First-principles data

| crystal | symmetry | system | method | remark | result | experimental value |
|---|---|---|---|---|---|---|
| W5Nb2 | C2/m, monoclinic | biaxially strained by -1.5% in the (010) plane, cell otherwise fixed | DFT (PBE) | - | density of electronic states g(E) within roughly 0.2 eV on either side of the Fermi level 0.417 states/eV per atom; E(ε) − E(0) 14.94 meV per atom; average in-plane stress (tensile positive) -10.06 GPa | - |
| BiAuLi2 | F-43m, cubic | - | DFT (PBE) | - | density of electronic states g(E) within roughly 0.2 eV on either side of the Fermi level 0.132 states/eV per atom | - |
| GeSc2Te4 | R3m, rhombohedral | - | rev-vdW-DF2 | - | density of electronic states g(E) within roughly 0.2 eV on either side of the Fermi level 0.218 states/eV per atom | - |
| A15 PtV3 | - | - | DFT (PBE) | - | density of electronic states g(E) within roughly 0.2 eV on either side of the Fermi level 1.392 states/eV per atom | - |
| Al2PAs | R-3m | -1% biaxial strain in the (0001) plane | revPBE | - | density of electronic states g(E) within roughly 0.2 eV on either side of the Fermi level 0.308 states/eV per atom; mean carrier speed at the Fermi energy 7.261 10⁵ m/s; E(ε) − E(0) 1.524 meV per atom; average in-plane stress (tensile positive) -1.669 GPa | - |
| PtRh | P4/mmm, tetragonal | under biaxial strain of -0.8% in the (110) plane | DFT (PBEsol) | - | density of electronic states g(E) within roughly 0.2 eV on either side of the Fermi level 1.693 states/eV per atom; E(ε) − E(0) 2.240 meV per atom; average in-plane stress (tensile positive) -3.307 GPa | - |
| Ni | Im-3m | at 4.5 GPa | DFT-LDA | - | density of electronic states g(E) within roughly 0.2 eV on either side of the Fermi level 1.909 states/eV per atom; mean carrier speed at the Fermi energy 2.543 10⁵ m/s; spin polarisation of the electronic states near the Fermi level -39.49 %; maximum site-projected spin moment 0.427 Bohr magnetons; relative enthalpy ΔH (vs. HCP) 79.07 meV per atom | Ni (fcc, Fm-3m) at ambient pressure: ordered moment 0.6 μB (for Ni, 0 K, neutron diffraction) |
| PtOTe | P3m1, trigonal | - | r2SCAN meta-GGA | doubtful | density of electronic states g(E) within roughly 0.2 eV on either side of the Fermi level 0.084 states/eV per atom | - |
| Ni4PtFe3 | P4/mmm, tetragonal | - | WC | - | density of electronic states g(E) within roughly 0.2 eV on either side of the Fermi level 0.754 states/eV per atom; spin polarisation of the electronic states near the Fermi level -52.90 %; maximum site-projected spin moment 2.809 Bohr magnetons | - |
| ordered VS1.5Te0.5 | P3m1, trigonal | - | PBE+D3(BJ) | - | density of electronic states g(E) within roughly 0.2 eV on either side of the Fermi level 0.607 states/eV per atom; spin polarisation of the electronic states near the Fermi level -46.09 %; maximum site-projected spin moment 0.766 Bohr magnetons | - |
| Mo2Hf3N5 | Immm, orthorhombic | - | MS2 | - | density of electronic states g(E) within roughly 0.2 eV on either side of the Fermi level 0.429 states/eV per atom | - |
| SnOS | P4/nmm | - | DFT (PBE) | - | density of electronic states g(E) within roughly 0.2 eV on either side of the Fermi level 0.439 states/eV per atom | - |